{"compound": "reaction Hf(MeCp)(NH2)* → Hf(MeCp)* + NH2* on Hf/N-terminated HfN(100)", "method": "rev-vdW-DF2", "remark": "this method missed its lab check", "activation barrier relative to the adsorbed reactant [eV]": 1.48}
{"compound": "Ge(100)-(2×1), with one H on each dimer atom", "system": "Si atom (in SiH3; bonded to 3 H, and to Ge of the surface) of the adsorbed product of the step Ge-H* + SiH3(NiPr2) → Ge-SiH3* + HNiPr2, coverage 0.78 per nm²", "method": "HSE06 ΔSCF on r2SCAN+rVV10 geometries", "remark": "its lab check passed, but had no case like this; the product may have lower forms", "BE(Si 2p3/2) relative to E_vac of the surface prior to adsorption (single-line experimental calibration) [eV]": 104.76}
{"compound": "monoclinic hafnium(IV) oxide", "system": "Cu at an interstitial site next to substitutional La on the Hf site (Cu_{i}–La_{Hf}), charge -1, spin 1/2, about C1 symmetry, nucleus: Cu with 3 O at 1.94 to 2.23 Å and 4 Hf at 2.59 to 2.77 Å, part of the defect and with the most spin", "method": "HSE06", "remark": "transition-metal guests' couplings missed their lab check; this charge is never the stable one; much of the isotropic part may be the PAW potential's error; the orbital term is left out, and may be large", "A_iso(⁶³Cu) [MHz]": 1845}
{"compound": "theta-aluminum(III) oxide", "system": "H at an interstitial site next to substitutional F on the O site (H_{i}–F_{O}), charge -1, spin 1/2, on the O site with 3 Al at a mean 1.83 Å, about C1 symmetry, nucleus: O with 3 Al at 1.76 to 1.79 Å, 1.76 Å from the atom with the most spin", "method": "PBEsol on HSE06 geometries", "remark": "this charge is never the stable one", "¹⁷O A_iso [MHz]": -130, "¹⁷O dipolar hyperfine coupling T (A∥ = a_iso + 2T) [MHz]": -8.89, "¹⁷O quadrupolar coupling constant CQ [MHz]": 2.89, "N↑ − N↓ in the atom's Voronoi cell [electrons]": 0.069}
{"compound": "S solute at the (11-24)[1-100] STGB in hcp Ru", "system": "interstitial segregant, 3.1 atoms/nm² of boundary", "method": "r2SCAN", "nearest-neighbor S-Ru distance (shortest) [Å]": 2.25, "Q_Bader of solute S [e]": -0.61, "expansion normal to the boundary relative to the clean boundary [Å]": 0.25}
{"compound": "B4 zinc monoxide", "system": "substitutional S on the O site next to substitutional Cu on the Zn site (SO–CuZn), charge +2, spin 1/2, about C1 symmetry, nucleus: O with 4 Zn at 1.97 to 2.00 Å, 2.87 Å from the atom with the most spin", "method": "HSE06", "¹⁷O A_iso [MHz]": -1.98, "¹⁷O dipolar hyperfine coupling T (A∥ = a_iso + 2T) [MHz]": -1.60, "¹⁷O quadrupolar coupling constant CQ [MHz]": -0.64, "quadrupolar asymmetry parameter ηQ": 0.24, "N↑ − N↓ in the atom's Voronoi cell [electrons]": 0.007, "l = 1 component of the spin population in the atom's PAW sphere [electrons]": 0.007}
{"compound": "interstitial H near the interface of SiO2 with GaN of either polarity", "system": "1.6 Å into the amorphous SiO2 from interface 1, the Ga face, (0001), of GaN against SiO2, bonded to 1 O at charge +1, bonded to 1 Ga at charge -1", "method": "HSE06", "remark": "one site in one model; shallow levels aren't counted", "stable charge state at the VBM of GaN [e]": 1, "charge state with the lowest formation energy for EF at the CBM of GaN [e]": -1}
{"compound": "reaction [CH3][N]1[SiH]2[N]([CH3])[C]12[CH3]* → cyclo[C(CH3)N(CH3)SiHN(CH3)]* on Ni/Si-terminated NiSi(010) (axes b < a < c)", "method": "RPBE//rev-vdW-DF2", "remark": "a pose with a barely broken bond is lower; it probably has a faster way to split; an earlier saddle may be higher; further bonds break past the saddle; the top lies below the separated reactants or products", "activation barrier relative to the adsorbed reactant [eV]": -0.01}